Simulation summary

With r2SCAN+DMFT at 600 K, paramagnetic, with an assumed rate for phonons, we obtain for SrRuO3 (SRO) in Cmcm an electrical resistivity at 600 K from dynamical mean-field theory of 3952 uOhm cm and a thermopower at 600 K from DMFT of 51 uV/K.

Calculations on CdAl3As3Se in R3m (carriers: electrons) with full matrix elements in PBEsol, on HSE06's bands yield a μ_n computed using full matrix elements of 700 cm²/(V s).

Calculations on Na2CaCrRe2B9P15 in Cm with hybrid DFT (HSE06) yield a formation enthalpy of -0.45 eV per atom.

Calculations on Lu3GeB2AsO12 in R3 (temperature: 300) with Boltzmann equation in PET-MAD, on a structure that the potential relaxed and DFT didn't yield a Tr(κ_L)/3 at 300 K (BTE, ML interatomic potential) of 6.83 W/mK, a phonon thermal conductivity in the direction of highest conductivity at 300 K from Boltzmann transport calculations with an ML potential of 7.51 W/mK, a κ_L along the lowest-κ direction at 300 K (MLIP, BTE) of 5.49 W/mK, a max-to-min anisotropy ratio of the phonon thermal conductivity at 300 K from BTE calculations with a machine-learned force field of 1.37, an average isotopically pure lattice thermal conductivity at 300 K (BTE, machine-learning potential) of 6.87 W/mK and an average phonon linewidth-to-frequency ratio at 300 K from the Boltzmann transport equation with a machine-learned interatomic potential of 1.24 %.

With r2SCAN+rVV10, we obtain for the (100) surface of AsOCl in P212121 a γ_surf of 0.16 J/m2.

Calculations on Sb(BO3)(TeO3) in P31c with r2SCAN+rVV10 yield a compression modulus of 70 GPa.

Calculations on BaAl2VO6 in Cmc2_1 with r2SCAN+U yield an average volume per atom of 13.3 Å^3/atom.

With Eliashberg theory (on r2SCAN's linear response, with PBEsol's spin-orbit correction), we obtain for Ti3WC4 in C2/m (spin-orbit: if heavy) a clean-limit coherence length (r2SCAN, with any SOC correction) of 138 nm, a superconducting gap variation across the Fermi surface (r2SCAN, SOC-corrected where applicable) of 41 % and a r2SCAN λ⟨ω²⟩ with spin-orbit correction where applied of 1262 meV².

Calculations on ErLuTe2 in R-3m with DFT (r2SCAN) yield an intermediate principal plasma energy normalized to the largest of 0.99, a solar-weighted absorptance of a planar surface of 41 %, a T_vis (daylight, 10 nm thick film) of 68 %, a plasmonic figure of merit −ε′/ε″ at 532 nm of 0.31, a reflectance at 532 nm of 34 % and a reflectance difference between polarizations at 532 nm of 1 points.

Calculations on Ni2Cr2Ge2O9 in P-3c1 with hybrid DFT (HSE06) yield a total magnetic moment per atom of 0.00 μ_B/atom.

With Boltzmann equation in PET-MAD, on a structure that the potential relaxed and DFT didn't, we obtain for AgLa2AuO6 in Pma2 (temperature: 300) a κ_C/(κ_P + κ_C) at 300 K (phonon BTE, ML potential) of 3.57 %, a τ_4ph⁻¹/τ_tot⁻¹ for heat-carrying phonons at T = 300 K (machine-learned potential, Boltzmann equation) of 3.4 %, a Λ_50 at 300 K (phonon BTE, MLIP) of 70.7 nm, a κ_L along a at 300 K (MLIP, BTE) of 9.81 W/mK, a κ_ph,b (300 K, MLIP + BTE) of 6.31 W/mK and a lattice thermal conductivity κ_L in the c direction at 300 K from the phonon BTE with a machine learning interatomic potential of 6.29 W/mK.

With r2SCAN+rVV10, we obtain for LiIn2S4 in Fd-3m a current spin polarisation (positive for majority spin) of -97 %, a r.m.s. velocity on the Fermi surface of 2.04 10⁵ m/s, a lowest Drude plasma frequency in any crystal direction of 1.60 eV, a ρλ figure of merit of 42.9 10⁻¹⁶ Ω m², a ρλ along the best axis of 42.9 10⁻¹⁶ Ω m² and a (ρλ)_max (worst axis) of 42.9 10⁻¹⁶ Ω m².

Calculations on the (001) facet of YZrRh in Pnma with DFT-PBEsol yield a γ_surf of 1.46 J/m2.

With the bands' velocities (r2SCAN, with PBEsol's spin-orbit correction), we obtain for Sc2IrAl in Fm-3m (spin-orbit: if heavy) a ħω_p (r²SCAN) of 2.50 eV.

Calculations on RbCuTeS3 in P2_13 with r2SCAN+rVV10 yield a total magnetic moment per atom of 0.00 μ_B/atom.

With DFT (r2SCAN), we obtain for Ba2TiNbO6 in Fm-3m a density ρ of 6.40 g/cm³, a decomposition energy (negative if stable) of -3 meV atom⁻¹, an energy of cohesion of 6.49 eV per atom and a DOS(E_F) of 0.23 per eV per atom.

Calculations on CaSnTe2 in Pm with r2SCAN+rVV10 (remark: without LO-TO splitting) yield a highest Γ-point phonon frequency of 169 cm^-1.

With r2SCAN+rVV10, we obtain for AgAuGa2Te4 in I-4 (temperature: 300) a LTC in the direction of easiest heat flow at 300 K from the phonon Boltzmann equation at the r2SCAN level of 0.58 W/mK, a directionally averaged lattice thermal conductivity κ_l at 300 K for a monoisotopic composition (Peierls–Boltzmann equation, r2SCAN) of 0.56 W/mK, a r2SCAN BTE 4ph share of heat-carrying phonon scattering at T = 300 K of 33.4 %, a phonon mean free path at which the normalized cumulative κ_L reaches 0.5 (BTE with r2SCAN, T = 300 K) of 6.9 nm, a κ_ph,a (300 K, r2SCAN BTE) of 0.58 W/mK and a lattice thermal cond. κ_latt ∥ b (T = 300 K, r2SCAN, Boltzmann eq.) of 0.58 W/mK.

Calculations on V4W5O25 in I4/m with a learned potential, harmonic, on a structure that the potential relaxed and DFT didn't yield a lowest Γ-point optical phonon frequency from a machine-learned potential (negative if imaginary) of -266 cm^-1, a MLIP highest zone-center phonon frequency without the non-analytical correction of 1068 cm^-1, a lowest vibrational wavenumber among modes that double the unit cell (machine-learned force field, negative when imaginary) of -266 cm^-1, a MLIP minimum phonon frequency ω_min (negative if imaginary, otherwise 0) of -266 cm^-1 and a MLIP maximum phonon frequency of 1070 cm^-1.

Calculations on Pb4Zr3TiO12 (PZT 75/25) in R3m with hybrid DFT (HSE06) yield a formation enthalpy of -2.49 eV per atom.

Calculations on W2Be2C3 in P6_3/mmc with hybrid DFT (HSE06) yield a computed band gap of 0.00 eV.

With DFT (r2SCAN), we obtain for ZnIn4P4Te in R3m an average volume per atom of 26.6 Å^3/atom.

With r2SCAN+U, we obtain for LiFe2Rh2IrO8 in P4_32_12 a density ρ of 7.13 g/cm³ and a decomposition energy (negative if stable) of 70 meV atom⁻¹.

With r2SCAN+U, we obtain for GaVO3 in R-3 a maximum local magnetic moment of 1.50 Bohr magnetons, a volume magnetization μ_0M of 0.00 T and a magnetic energy difference ΔE = E_other − E_FM (lowest-energy other order) of -18 meV per magnetic atom.